DFT results

Compound  Space group  System  Theory  Remark  Defect formation energy [eV]
CdZnIn4O8  F-43m  neutral Li interstitial, 28-atom cell, from the pure elements  rSCAN  doubtful: it includes the strain energy of another functional's geometry  -0.2